First-principles data

r2SCAN meta-GGA gives MgAlO(AsO4) (space group C2/c) a r2SCAN band gap without spin-orbit coupling of 3.30 eV.

r2SCAN meta-GGA gives Zn2NF (space group I-42d) a r2SCAN band gap without spin-orbit coupling of 1.32 eV. Experiment gives Zn2NF (phase not stated) a band gap of 2.8 eV.